Simulation summary

| compound | symmetry | case | theory | strain energy [meV/atom] | average in-plane normal stress (+ tensile, − compressive) [GPa] |
|---|---|---|---|---|---|
| Zn₃S₂Se | P3m1 | -4.5% equibiaxial strain in (0001), other strain components zero | Stillinger-Weber (force field) | 67.74 | -15.12 |